DFT results

At the an optimally tuned hybrid level, delafossite SmCuO2 (remark: 4f levels left out) shows a calculated bandgap energy of 4.46 eV.

Experimentally, TaB2 (P6/mmm) has a density of 12.6 g/cm³ (298 K) and a cohesive energy of 502.9 kcal/mol (derived from formation enthalpy at 298 K). At the r2SCAN level, AlB2-type TaB2 (P6/mmm) shows a theoretical density of 12.30 g cm⁻³, a cohesive energy per atom of 7.42 eV/atom and a density of states at the Fermi energy of 0.32 per eV per atom.

According to r2SCAN, sulvanite-type copper vanadium selenide has a theoretical density of 5.33 g cm⁻³, a decomposition energy (negative if stable) of -124 meV/atom and a cohesive energy per atom of 3.89 eV/atom.

At the the study of a defect (r²SCAN+rVV10, against HSE06's band edges) level, Al_i in TeSe (P1, #1) shows an energy of formation of the defect with the Fermi energy at the gap centre, in the growth limit that favours it of 2.67 eV and a midgap interstitial formation energy E_form relative to the elemental phase of 0.18 eV.